Cu-decorated coherent Ir(111)/Ru(0001) interface, substituting for Ir 3.3 Å from the interface plane, one solute atom per 0.77 nm², matched at 1:1 surface cells, rotated by 0°, Ru strained by 0.5% and 0.5%; r²SCAN (remark: not checked against measurements; an idealized interface, with no sites tried inside the Ru); ΔE$_{seg}$ (bulk Ir substitutional reference, negative = exothermic segregation) -0.04 eV
H interstitial in amorphous In-Sn-Zn-O (In:Sn:Zn = 3:1:2), mean over sites; DD-PBE0 (remark: a learned potential made the glass; leaves out levels buried in the valence band, so may be too shallow); occupied Kohn–Sham level of H with respect to the conduction-band bottom at charge -1 -2.37 eV
Ta2C (P-3m1), dissolved Zn, rich limits set by the pure elements or spontaneous vacancies, ignoring other compounds; r²SCAN (remark: this method missed its lab check); equilibrium activation energy for diffusion by the Ta vacancy mechanism, relative to its most stable site (Ta-rich limit) 8.28 eV; C-rich equilibrium activation enthalpy of diffusion via V_Ta, with its most stable site as the zero of energy 7.19 eV
Cu(hfac)2 adsorbed on Al/Cu-terminated η2-CuAl(001) (axes b < c < a), hfac: hexafluoroacetylacetonate; detailed balance with unit sticking on optB88-vdW//rev-vdW-DF2 (remark: the same calculation in rev-vdW-DF2 missed its lab check on binding energies); log10 of the thermal desorption rate constant k$_{des}$ in s⁻¹ at 200 °C -41.3; log10 of the thermal desorption rate constant k$_{des}$ in s⁻¹ at 300 °C -30.7; log10 of the thermal desorption rate constant k$_{des}$ in s⁻¹ at 400 °C -23.4
elementary step Si$_{2}$H$_{6}$* → SiH$_{3}$SiH$_{2}$* + H* on NiSi$_{2}$(111) (Si termination) with CH$_{2}$CHCH$_{2}$ pre-adsorbed at 5.2 per nm², 1.15 nm² cell; optB88-vdW//rev-vdW-DF2 (remark: not checked against measurements; the surface itself rearranges; the layer rearranges into a lower form than its reference; the layer rearranges into a higher form than its reference, and a lower one may exist; the layer has a lower arrangement that the search missed; the search may have missed a lower arrangement of the layer); reaction energy at infinite separation of the adsorbed species -0.13 eV
V_N–H pair near the Al$_{2}$SiO$_{5}$/GaN(0001) heterointerface, 0.8 Å into the GaN from interface 2, the N face, (000-1), of GaN against Al2SiO5; HISS (remark: one site in one model; the passivant doesn't stay bonded at the defect; includes a wider rearrangement of the stack; its depth differs with its charge; the same calculation in HSE06 missed its lab check); (+4/+2) charge transition level above the VBM of GaN 0.93 eV; (+2/0) charge transition level above the VBM of GaN 2.80 eV
elementary step TiBr$_{4}$* → TiBr$_{3}$* + Br* on Al$_{3}$Ti(110) (Al termination) with CH$_{3}$CH(CH$_{2}$)CH$_{3}$ pre-adsorbed at 3.6 per nm², 1.4 nm² cell; harmonic transition-state theory on optB88-vdW//rev-vdW-DF2 (remark: the same calculation in rev-vdW-DF2 missed its lab check on clean surfaces' barriers; the program warned about an electronic state; an adsorbed state may be short-lived; the layer rearranges into a higher form than its reference, and a lower one may exist; may be too fast, as any rise to the separated fragments isn't counted); decadic logarithm of the forward rate coefficient in s⁻¹ at 200 °C -2.2; decadic logarithm of the forward rate coefficient in s⁻¹ at 300 °C 0.2; decadic logarithm of the forward rate coefficient in s⁻¹ at 400 °C 1.9
O/Cu(111) at a coverage of 9.1 atoms/nm², recoil ejection of Cu from the surface, kick along the outward normal to the Cu atom, which has 6 Cu-Cu and 2 Cu-O bonds to the surface and lies 0.75 Å below the highest atom, 0.66 nm² cell at 0 K; PBEsol on r2SCAN geometries (remark: the same calculation in r2SCAN missed its lab check on differences between elements' cohesive energies); energy cost of removing a neutral copper atom with all atomic positions fixed 5.63 eV
the reaction HN(CH3)2* → N(CH3)2* + H* on Al-terminated γ-TiAl(110) precovered with 8.8 C per nm², 1.37 nm² cell; rev-vdW-DF2 (remark: not checked against measurements; the surface itself rearranges; the layer rearranges into a lower form than its reference; an adsorbed state may be short-lived; the layer has a lower arrangement that the search missed; may include a further rebuilding of the surface; the layer is metastable); reaction energy at infinite separation of the adsorbed species -0.91 eV
hexagonal lanthanum oxide (No. 164), H interstitial defect neighboring a Sr-for-La substitution, charge -1, spin 1/2, about Cs symmetry, nucleus: O with 3 La at 2.32 to 2.34 Å, 1 H at 2.47 Å and 1 Sr at 2.58 Å, 2.47 Å from the atom with the most spin; DD-PBE0 on HSE06 geometries (remark: this charge is never the stable one); ¹⁷O A$_{iso}$ -11.7 MHz; ¹⁷O anisotropic HFCC A$_{aniso}$ (A∥ = A$_{iso}$ + 2A_aniso) -10.2 MHz; ¹⁷O quadrupolar coupling constant C$_{Q}$ -0.75 MHz; integrated spin magnetization in the atom's Voronoi volume 0.057 electrons
Ga-Zn-O in the amorphous phase (Ga:Zn at. ratio 1:2), O atom (neighbours Ga at 1.86 Å (which has 4 O), Zn at 1.93 Å (4 O), Zn at 1.95 Å (4 O)), defect-free, quenched sample 4, 1 eV broadening, energy scale calibrated to ZnO's measured peak; r2SCAN with a full core hole (remark: such values missed their lab check; a learned potential made the glass); O K-edge onset energy (σ = 0.25 Mb) 532.31 eV; absorption-weighted mean photon energy ⟨E⟩ at the O K edge from 528 to 548 eV 538.52 eV; 1st peak energy in O K-XANES (of 3 peaks) 534.0 eV; hν at the 2nd of 3 O K-edge absorption maxima 537.8 eV; O K-edge photoabsorption peak location (no. 3 of 3) 543.2 eV
interstitial C near the interface of SiO2 on 4H-SiC(11-20), 1.3 Å into the amorphous SiO2 from interface 2, bonded to 1 C + 1 H + 1 O + 1 Si at charge +2, bonded to 1 O + 2 Si at charge -2; HSE (remark: one site in one model; the defect moves or rebonds away from this site; this method missed its lab check; includes rebonding); mass-weighted displacement ΔQ between charge states +2 and 0 11.1 amu^½ Å
HF-modified Ge(100) (3.1 HF nm⁻² added to the bare p(2×2) buckled-dimer surface), recoil ejection of H from the surface, kick along the outward normal to the H atom, which has 1 H-Ge bond to the surface and lies 0.12 Å below the highest atom, 1.28 nm² cell at 0 K, one trajectory after a recoil of 3.308 eV; r2SCAN molecular dynamics; increase in potential energy at t = 2.27 fs 1.06 eV; increase in potential energy at t = 5.34 fs 2.32 eV; increase in potential energy at t = 9.99 fs 2.84 eV; increase in potential energy at t = 16.6 fs 3.04 eV
reaction Ni(C$_{2}$H$_{5}$)Cl* + H* → NiCl* + C$_{2}$H$_{6}$* on Al-terminated NiAl(100); r2SCAN+rVV10//rev-vdW-DF2 (remark: this method puts whole depositions too far uphill); reaction energy at infinite separation of the adsorbed species 0.66 eV
Si$_{2}$N$_{2}$O with an amorphous structure, reaction Si-N + HCl → Si-Cl + H-N of one molecule with one Si-N bond, at one 1.7 Å bond picked as typical, with the attacked Si bonded to 4 N, and the leaving N to 3 Si at angles of 111° and 116° to the bond; r2SCAN+rVV10 (remark: a learned potential made the glass); theoretical band gap E$_{g}$ at Γ of the pristine host (no molecule present) 3.60 eV
B-doped GaAs (F-43m, 6.9×10²⁰ cm⁻³, 3.12% of Ga sites substituted), periodic array of neutral dopants, at the undoped r2SCAN lattice, no spin-orbit coupling; LAK on r2SCAN geometries (remark: not checked against measurements); height of the L valley above the bottom of the conduction band in the pure host 0.269 eV; change in L-valley energy upon doping, measured from the conduction band edge 0.093 eV